We ran r2SCAN+DMFT at 600 K with a fixed double counting, paramagnetic on Mn8Al (space group Fmmm) (double counting: fixed, bands: r2scan, kelvin: 600) and found that its PM-state E_gap (DMFT) is 0.0 eV, its maximum single-axis long-lived local moment of the paramagnetic phase from DMFT is 3.02 μB and its largest equal-time local moment along one axis in DMFT is 3.34 μB.
We ran PBEsol+DMFT at 600 K with a fixed double counting, paramagnetic on L12 triiron aluminide and found that its PM-state E_gap (DMFT) is 0.0 eV, its mass enhancement m*/m from DFT+DMFT is 4.11, its DMFT Sommerfeld coefficient C_el/T per formula unit is 116.6 mJ/(mol K²), its largest equal-time local moment along one axis in DMFT is 2.25 μB and its maximum single-axis long-lived local moment of the paramagnetic phase from DMFT is 1.65 μB. In the lab, Fe3Al (Fm-3m) shows a band gap of 0 eV (metallic, no gap).
When TiLa2N3 (space group #15) (double counting: fixed, bands: pbesol, kelvin: 600) is calculated with PBEsol+DMFT at 600 K with a fixed double counting, paramagnetic, the PM-state E_gap (DMFT) is 0.0 eV, the mass enhancement m*/m from DFT+DMFT is 1.03, the DMFT Sommerfeld coefficient C_el/T per formula unit is 5.0 mJ/(mol K²), the maximum single-axis long-lived local moment of the paramagnetic phase from DMFT is 0.05 μB and the largest equal-time local moment along one axis in DMFT is 1.408 μB.
When Mg3Fe20B6 (space group Fm-3m) is calculated with r2SCAN+DMFT at 600 K with a fixed double counting, paramagnetic, the PM-state E_gap (DMFT) is 0.0 eV, the largest equal-time local moment along one axis in DMFT is 2.05 μB and the maximum single-axis long-lived local moment of the paramagnetic phase from DMFT is 1.10 μB.
We ran r2SCAN+DMFT at 600 K with a fixed double counting, paramagnetic on La8CoNi2 (space group Pbcm) (double counting: fixed, bands: r2scan, kelvin: 600) and found that its PM-state E_gap (DMFT) is 0.0 eV, its mass enhancement m*/m from DFT+DMFT is 1.00, its DMFT Sommerfeld coefficient C_el/T per formula unit is 23.7 mJ/(mol K²), its maximum single-axis long-lived local moment of the paramagnetic phase from DMFT is 0.08 μB and its largest equal-time local moment along one axis in DMFT is 1.40 μB.
We ran PBEsol+DMFT at 600 K with a fixed double counting, paramagnetic on Fe5Ge (space group #123) (double counting: fixed, bands: pbesol, kelvin: 600) and found that its PM-state E_gap (DMFT) is 0.0 eV, its maximum single-axis long-lived local moment of the paramagnetic phase from DMFT is 2.18 μB and its largest equal-time local moment along one axis in DMFT is 2.54 μB.
When GaNi2Gd (space group #51) is calculated with PBEsol+DMFT at 600 K with a fixed double counting, paramagnetic, the PM-state E_gap (DMFT) is 0.0 eV, the mass enhancement m*/m from DFT+DMFT is 1.21, the DMFT Sommerfeld coefficient C_el/T per formula unit is 5.0 mJ/(mol K²), the largest equal-time local moment along one axis in DMFT is 1.02 μB and the maximum single-axis long-lived local moment of the paramagnetic phase from DMFT is 0.07 μB.
When Al3Pd2Ti (space group #164) (double counting: fixed, bands: pbesol, kelvin: 600) is calculated with PBEsol+DMFT at 600 K with a fixed double counting, paramagnetic, the PM-state E_gap (DMFT) is 0.0 eV, the mass enhancement m*/m from DFT+DMFT is 1.25, the DMFT Sommerfeld coefficient C_el/T per formula unit is 9.9 mJ/(mol K²), the DMFT persistent local moment is 0.39 μB and the instantaneous on-site magnetic moment m_inst (DMFT) is 1.746 μB.
We ran PBEsol+DMFT at 600 K with a fixed double counting, paramagnetic on Cu3V2Sb4 (space group #194) and found that its PM-state E_gap (DMFT) is 0.0 eV, its mass enhancement m*/m from DFT+DMFT is 1.40, its DMFT Sommerfeld coefficient C_el/T per formula unit is 16.5 mJ/(mol K²), its instantaneous on-site magnetic moment m_inst (DMFT) is 2.013 μB and its DMFT persistent local moment is 0.52 μB.
We ran r2SCAN+DMFT at 600 K with a fixed double counting, paramagnetic on Ni8BaAs4 (space group #87) and found that its PM-state E_gap (DMFT) is 0.0 eV, its mass enhancement m*/m from DFT+DMFT is 1.38, its DMFT Sommerfeld coefficient C_el/T per formula unit is 26.4 mJ/(mol K²), its largest equal-time local moment along one axis in DMFT is 0.99 μB and its maximum single-axis long-lived local moment of the paramagnetic phase from DMFT is 0.07 μB.
We ran r2SCAN+DMFT at 600 K with a fixed double counting, paramagnetic on Mn3Ni9Ga4 (space group P4/mmm) and found that its PM-state E_gap (DMFT) is 0.0 eV, its largest equal-time local moment along one axis in DMFT is 3.63 μB and its maximum single-axis long-lived local moment of the paramagnetic phase from DMFT is 3.45 μB.
When Pr4CoSn8 (space group Pmm2) is calculated with PBEsol+DMFT at 600 K with a fixed double counting, paramagnetic (remark: 4f levels left out; 4f moments left out), the PM-state E_gap (DMFT) is 0.0 eV, the mass enhancement m*/m from DFT+DMFT is 1.17, the DMFT Sommerfeld coefficient C_el/T per formula unit is 18.4 mJ/(mol K²), the instantaneous on-site magnetic moment m_inst (DMFT) is 1.427 μB and the DMFT persistent local moment is 0.35 μB.